{"compound": "zircon-type scandium vanadate", "space_group": "I4_1/amd, tetragonal", "method": "r2SCAN+rVV10", "magnetic moment [μ_B/atom]": 0.00}
{"compound": "tetragonal Li2Cd3SnP4 (lithium cadmium tin phosphide)", "space_group": "I-42m, tetragonal", "method": "r2SCAN+rVV10", "magnetic moment [μ_B/atom]": 0.00}
{"compound": "rhombohedral Sc-Ni compound Sc2Ni7", "space_group": "R-3m, rhombohedral", "method": "r2SCAN", "remark": "the magnetic order is undecided", "magnetic moment [μ_B/atom]": 0.20}
{"compound": "rhombohedral Ca8Pd7ThF48 (calcium palladium thorium fluoride)", "space_group": "R-3, rhombohedral", "method": "HSE06", "magnetic moment [μ_B/atom]": 0.00}
{"compound": "orthorhombic YCo2B4 (yttrium cobalt boride)", "space_group": "Immm, orthorhombic", "method": "r2SCAN", "magnetic moment [μ_B/atom]": 0.00}
{"compound": "Ba2Nd2Cd2H", "space_group": "I4/mmm", "method": "r2SCAN+rVV10", "remark": "4f moments left out", "magnetic moment [μ_B/atom]": 0.00}
{"compound": "bcc tantalum", "method": "r2SCAN+rVV10", "magnetic moment [μ_B/atom]": 0.00}
{"compound": "hexagonal Na2Se (sodium selenide)", "space_group": "P6_3/mmc, hexagonal", "method": "HSE06+D3", "magnetic moment [μ_B/atom]": 0.00}
{"compound": "tetragonal K4PbSnGe2 (potassium lead tin germanide)", "space_group": "I-4, tetragonal", "method": "r2SCAN+rVV10", "magnetic moment [μ_B/atom]": 0.00}
{"compound": "monoclinic Cu1 Hg6 Mg8 Mo1 Te16", "space_group": "Cm, monoclinic", "method": "r2SCAN+rVV10", "remark": "the magnetic order is undecided", "magnetic moment [μ_B/atom]": 0.09}
{"compound": "cubic Mn-Co-Pd-Sn compound MnCoPdSn", "space_group": "F-43m, cubic", "method": "r2SCAN", "magnetic moment [μ_B/atom]": 1.47}
{"compound": "Sc5Hf3O9N3", "space_group": "R-3", "method": "HSE06", "magnetic moment [μ_B/atom]": 0.00}
{"compound": "Y2PdGa", "space_group": "P21/m", "method": "r2SCAN", "magnetic moment [μ_B/atom]": 0.00}
{"compound": "cubic Ba-Pd compound BaPd", "space_group": "Pm-3m, cubic", "method": "r2SCAN", "magnetic moment [μ_B/atom]": 0.00}
{"compound": "tetragonal Ti25Mo5N29 (titanium molybdenum nitride)", "space_group": "P4/m, tetragonal", "method": "PBEsol", "magnetic moment [μ_B/atom]": 0.00}
{"compound": "trigonal TaRh2B2 (tantalum rhodium boride)", "space_group": "P3_1, trigonal", "method": "r2SCAN", "magnetic moment [μ_B/atom]": 0.00}